{"formula": "amorphous Co50Ta50", "case": "melt-quenched, begun with parallel moments", "xc": "GGA-PBEsol", "remark": "a learned potential made the glass", "typical distance from Co to the nearest Co [Å]": 2.39, "typical distance from Co to the nearest Ta [Å]": 2.42, "typical distance from Ta to the nearest Ta [Å]": 2.82}